Compound; Space group; System; Functional; Result
GdBi15Te15Se16S; P1, triclinic; (101)-oriented surface; r2SCAN+rVV10; surface energy 0.38 J/m²
BaBi6O4(PO4)4; P-1, triclinic; -; HSE06, of the electrons alone, at long wavelengths; "birefringence 0.063; refractive index 1.970"